Simulation summary

When Ca2MnF6 (P-3m1) is calculated with r2SCAN+U, the incompressibility is 97 GPa.